Crystal  Symmetry  System  Theory  Remark  Result
hydroxylated MgO(111) at a bridging OH density of 13.1 nm⁻²  -  reaction OH* + CF3COOH → O2CCF3* + H2O (surface group's replacement), surface supercell of 0.91 nm²  r2SCAN+rVV10  -  r(Mg-O), bond formed, in the product geometry 2.22 Å
AlN  -  tantalum interstitial defect, defect charge of +5  HSE06 (partly with r2SCAN force constants) + T-matrix  not checked against measurements; the defect's scattering is probably a little low; a weak resonance can come from the cell's size  frequency of resonant phonon scattering 2.6 THz
amorphous In-Ga-Zn oxide (In:Ga:Zn = 5:1:6)  -  O atom (bonded to 2 In and 1 Ga; 3.59 Å from the defect) at an O vacancy (charge 0; the missing O was bonded to 4 In; nearest metals In at 1.5 Å, In at 2.1 Å, In at 2.2 Å, In at 2.6 Å and Zn at 3.7 Å)  r2SCAN meta-GGA  such values missed their lab check; a learned potential made the glass  ¹⁷O NMR quadrupolar coupling parameter C_Q 3.37 MHz; electric field gradient asymmetry parameter 0.33
NiAl  No. 221  vacancy-assisted molybdenum migration, on the Ni sublattice, in a pair with one Ni vacancy  RPBE on r2SCAN geometries  the same calculation in r2SCAN missed its lab check; an upper bound  extrinsic diffusion activation energy (fixed vacancy concentration) 2.32 eV
InGaZnO4  No. 10  complex of an oxygen-site vacancy and nitrogen substituting for oxygen, Ga and Zn ordered in rows, charge +1, Cs symmetry, local vibrational mode: the only one  r2SCAN meta-GGA  its lab check passed, but had no case like this  harmonic wavenumber shift Δν for ¹⁵N-for-¹⁴N substitution at the defect's nitrogen atom -23.1 1/cm
Si  -  vanadium interstitial defect, total magnetic moment 4 μB for q = +1 and 5 μB for q = 0  r2SCAN meta-GGA  the spin is unsure; this level is far from its measurements; this method missed its lab check  trap level E_t − E_v (+1/0) 0.57 eV; trap depth E_c − E_t (+1/0) 0.21 eV
CdTe  -  platinum substituting for cadmium  r2SCAN+rVV10  -  Bader charge on Pt for defect charge state q = 0 -0.29 e; Bader charge on Pt for defect charge state q = -1 -0.42 e
4H-SiC  P63mc  interstitial N, 4H polytype, charge +2, spin 1/2, about Cs symmetry, nucleus: C with 4 Si at 1.83 to 1.90 Å, 2.71 Å from the atom with the most spin, mean of 2 alike  HSE06 hybrid DFT  -  smallest-magnitude principal component of the carbon-13 HFC tensor 6.38 MHz; middle principal component of the carbon-13 HFC tensor (ordered by magnitude) 6.46 MHz; largest-magnitude principal value of the ¹³C hyperfine tensor 13.1 MHz; core-polarization correction to the ¹³C Fermi-contact hyperfine coupling -1.83 MHz
amorphous Al2O3 surface bearing 7.2 OH groups per nm²  -  reaction OH* + Si(nBu)(OH)3 → C4H11O3Si* + H2O (Si(nBu)(OH)3 = butyltrihydroxysilane), supercell area of 1.11 nm²  ωB97M-V//r2SCAN+rVV10  not checked against measurements; one patch of a glass that a learned potential made; the slab has a lower form  reaction energy from the separated reactants to the adsorbed products -1.36 eV; reaction energy including product desorption, relative to the separated reactants -0.50 eV; energy of desorption of the volatile product 0.86 eV
Ru  -  antimony on a lattice site  GGA-PBEsol  this method missed its lab check  ΔE_f at a hydrostatic volume change ΔV/V_0 = -1.5% 188 meV; ΔE_f at a hydrostatic volume change ΔV/V_0 = +1.5% -185 meV; E_f(ε) − E_f(0) for biaxial strain ε = -2% in the (001) plane 273 meV; E_f(ε) − E_f(0) for biaxial strain ε = +2% in the (001) plane -277 meV; ΔE_f at -1% strain under uniaxial stress along [100] 48 meV; ΔE_f at +1% strain under uniaxial stress along [100] -51 meV
Pd7Ga3  No. 12  r²SCAN geometry, b < c < a setting  HSE06 hybrid DFT  -  ρλ (constant λ, from direction-averaged σ) 18.9 ×10⁻¹⁶ Ω m²
interstitial O in non-crystalline Ga-Zn oxide of metal ratio Ga:Zn = 2:1  -  at a site where it rests at charge 0 as a peroxide ion, with O bonded to Zn at 1.94 Å, Ga at 2.20 Å, and O bonded to Ga at 1.90 Å, Zn at 2.00 Å  DD-PBE0  a learned potential made the glass; not checked against measurements, and a related check on crystals missed; one site in one model  trap depth E_c − E_t (0/−2) 1.82 eV; trap level E_t − E_v (0/−2) 2.80 eV
V_O at the 180° domain wall parallel to (100) in the polar orthorhombic Pca2₁ phase of Hf0.5Zr0.5O2  -  polar layers in register with no change of tetragonal pattern, alternating cation planes normal to c, defect with q = +2 at (0.25, 0.25, 0.25) referred to the non-polar parent cell, O site in 4-fold coordination, domain boundary area of 51 Å² per defect  r2SCAN+rVV10  not checked against measurements; the periodic cell distorts the wall's potential step; uncorrected for its images' field, which can attract the wall  absolute difference in defect energy between the two domains 0.039 eV
α-cristobalite SiO2(101) with 4.9 single Si-OH groups per nm²  -  reaction Ta-O-H* + Hf(NMe2)4 → Ta-O-Hf(NMe2)3* + HNMe2 (next cycle's ligand exchange; following O-H* + TaCl5 → O-TaCl4* + HCl and then O-TaCl4* + H2O → O-TaCl3(OH)* + HCl and then O-TaCl3(OH)* + H2O → O-TaCl2(OH)2* + HCl and then O-TaCl2(OH)2* + H2O → O-TaCl(OH)3* + HCl and then O-TaCl(OH)3* + H2O → O-Ta(OH)4* + HCl; the grafted Ta is bonded to one O and one OH of the surface), surface supercell of 1.63 nm²  r2SCAN+rVV10  not checked against measurements  E_rxn (separated products vs. separated reactants) -1.68 eV; energy change from separated reactants to products still adsorbed on the surface -2.50 eV; energy required to desorb the gaseous product 0.82 eV
amorphous ternary oxide containing indium and zinc in a mole ratio of 2 to 1  -  In atom (bonded to 5 O; to 4 O without the defect; 3.57 Å from the defect) at an O vacancy (charge +2; the missing O was bonded to 3 In; nearest metals In at 2.2 Å, In at 2.2 Å, In at 2.8 Å, In at 3.3 Å and In at 3.6 Å)  r2SCAN meta-GGA  such values missed their lab check, which had only other elements; a learned potential made the glass; includes a lasting rearrangement of the glass  ¹¹⁵In nuclear quadrupole coupling constant (C_Q) -218 MHz; electric field gradient asymmetry parameter 0.71
conversion of adsorbed IrCl(CO)3 and adsorbed boron into adsorbed Ir(CO)3 and adsorbed BCl on Ir(111)  -  -  r2SCAN+rVV10//rev-vdW-DF2  the same calculation in rev-vdW-DF2 missed its lab check  E_act vs. separately adsorbed reactants 0.69 eV